Calculated properties

Ruddlesden-Popper Ba2ZrO4 by SCAN+rVV10 => computed band gap 3.58 eV
HfNbN2 (Pmm2) by PET-MAD-S 1.6 (machine-learned potential) => lowest optical phonon at the zone centre (negative if imaginary) 166.0 cm⁻¹
ZnIn2O4 (Cmcm, no. 63) by r2SCAN+D3(BJ)-ATM => volume 11.6 Å³/atom
La4SnSe2S (I4/mmm, no. 139) by DFT-LDA (remark: doubtful: it includes the strain energy of another functional's geometry) => energy of mixing from La4SnSe3 and La4SnS3 in the I4/mmm structure -0.282 meV/atom